Computed values

With r2SCAN, we obtain for CaGeF₄ [Amm2] an effective hole mass parallel to a of 1.9 m_e, an effective hole mass along the crystallographic c axis of 4.6 m_e and a b-axis hole mass m_h,b of 5.3 m_e.